β-Si3N4(0001) with 6.0 OH and 6.0 NH per nm², carrying the product of Ru(chd)(CO)3 → Ru(chd)(CO)2* + CO, reaction Ru(chd)(CO)2* + H2 → RuH(CO)2(chd·H)* (and then RuC8H10O2 leaves to the gas), 1.50 nm² of surface per supercell
functional: r²SCAN+rVV10
remark: not checked against measurements; a higher saddle may lie on the way; a lower path may exist; an unconfirmed saddle; the adsorbed and transition states count from slightly different forms of the surface; the reference surface relaxed to a lower form; the saddle may be that of another motion; the slab has a lower form
activation barrier (from the adsorbed state): 0.90 eV
largest barrier from a minimum on the path itself: 1.06 eV

TiN(100) (clean surface), reaction [C8H17S]* + Ru(tmm)(CO)3 → [C8H17S]Ru(tmm)(CO)2* + CO (Ru(tmm)(CO)3 = tricarbonyl(trimethylenemethane)ruthenium) at a full inhibitor layer of 1-octanethiol (bound by OctSH → C8H17S* + ½ H2; 5.6 per nm²), less one molecule per cell,, 1.78 nm² of surface per supercell
functional: r²SCAN+rVV10
remark: not checked against measurements; from a constrained structure, not a true saddle; its electronic state is in doubt; the reference layer relaxed to a lower form
activation barrier (from the adsorbed state): 3.30 eV

amorphous Al2O3 with 7.2 OH per nm², carrying the product of O-H* + Mo(PhEt)2 → O-Mo(PhEt)(PhEt·H)*, reaction Mo(PhEt)(PhEt·H)* + H2 → Mo(PhEt·H)(H2)* + PhEt, 2.22 nm² cell
functional: optB88-vdW//r²SCAN+rVV10
remark: not checked against measurements; a lower path may exist; one patch of a glass that a learned potential made; the slab has a lower form
activation barrier (from the adsorbed state): 1.12 eV
transition-state energy (relative to the separated reactants): 1.04 eV

hydrogen-terminated silicon (110) surface with one H atom on each topmost Si, reaction MoCl5 → MoCl5* (in which the surface's Si-Si bond parts), 1.25 nm² of surface per supercell
functional: HSE06-D3(BJ)//r²SCAN+rVV10
remark: r2SCAN+rVV10 missed its lab check on barriers; its electronic state is in doubt
activation barrier (from the adsorbed state): 0.42 eV
transition-state energy (relative to the separated reactants): -0.20 eV

methylated amorphous SiO2 (a model of SiOCH), with 2.8 Si-CH3 and 1.4 OH per nm², carrying the product of O-H* + Mo(cht)(CO)3 → O-Mo(CO)3(cht·H)*, reaction Mo(CO)3(cht·H)* + H2 → Mo(CO)2(cht·H)(H2)* + CO, 1.45 nm² of surface per supercell
functional: optB88-vdW//r²SCAN+rVV10
remark: not checked against measurements; an unconfirmed saddle; one patch of a glass that a learned potential made; the ligand could probably leave far faster unaided; the precursor's own reaction is doubtful; the slab may have a lower form
activation barrier (from the adsorbed state): 0.88 eV
transition-state energy (relative to the separated reactants): 0.77 eV

bare Cu(111), reaction C4H7O2* + H2 → nPrCOOH + H* at a full inhibitor layer of butanoic acid (bound by nPrCOOH → C4H7O2* + ½ H2; 6.1 per nm²), 1.48 nm² cell
functional: rev-vdW-DF2//r²SCAN+rVV10
remark: r2SCAN+rVV10 missed its lab check on layers' densities and losses
activation barrier (from the adsorbed state): 0.61 eV
transition-state energy (relative to the separated reactants): 0.62 eV
reaction energy (from the separated reactants to the adsorbed products): -0.10 eV
reaction energy (from the separated reactants to the separated products): 0.18 eV
desorption energy of the gaseous product: 0.28 eV